DFT results

With DFT-r2SCAN, we obtain for trigonal PbAs2O6 (P-31m) a formation energy per atom of -1.39 eV atom⁻¹.

With DFT-r2SCAN, we obtain for CrNiP (Pnma) a formation energy per atom of -0.61 eV atom⁻¹.

Calculations on delafossite AgScO2 (R-3m) with DFT-HSE06 yield a formation energy per atom of -2.39 eV atom⁻¹.

With DFT-r2SCAN, we obtain for tetragonal SrAgSF (P4/nmm) a formation energy per atom of -2.27 eV atom⁻¹.

With DFT-r2SCAN, we obtain for trigonal Lu2Pt (P-3m1) a formation energy per atom of -0.79 eV atom⁻¹.

Calculations on rhombohedral RbBiF6 (R-3) with DFT-r2SCAN yield a formation energy per atom of -2.40 eV atom⁻¹.

Calculations on monoclinic BeGa2I4 (P21) with r²SCAN+rVV10 yield a formation energy per atom of -0.43 eV atom⁻¹.

Calculations on Ra3Y2O5Se (P4/mmm) with DFT-r2SCAN yield a formation energy per atom of -3.12 eV atom⁻¹.

Calculations on triclinic NbMoO4Cl3 (P1) with r²SCAN+D4 yield a formation energy per atom of -2.00 eV atom⁻¹.

Calculations on cubic LaCuPb (F-43m) with DFT-r2SCAN yield a formation energy per atom of -0.56 eV atom⁻¹.

Calculations on monoclinic Rb3AlS3 (C2/m) with DFT-r2SCAN yield a formation energy per atom of -1.48 eV atom⁻¹.

Calculations on tetragonal NdNi2Sn2 (I4/mmm) with DFT-r2SCAN yield a formation energy per atom of -0.49 eV atom⁻¹.